First-principles data

Calculations on a Zn atom (bonded to 4 O; 3.61 Å from the defect) at an O vacancy (charge 0; the missing O was bonded to 2 In and 1 Ga; nearest metals Ga at 1.6 Å, In at 1.8 Å, In at 1.9 Å, In at 3.1 Å and Ga at 3.3 Å) in amorphous 4:2:3 indium-gallium-zinc oxide with HSE06 on r2SCAN geometries (remark: such values missed their lab check; a learned potential made the glass) yield a quadrupole coupling C_Q of ⁶⁷Zn of -19.4 MHz.
With ωB97X-D3(BJ), we obtain for the oxidative addition reaction Co(CH$_2$CHCH$_2$)(CO)$_2$ + H$_2$ → CoH$_2$(CH$_2$CHCH$_2$)(CO)$_2$ in the gas phase a transition-state entropy at 298 K and 1 bar (relative to the separated reactants, singlet path, step 2 of 2) of -122.9 J/(mol K) and a zero-point contribution to the transition-state enthalpy (relative to the separated reactants, singlet path, step 2 of 2) of 14.3 kJ/mol.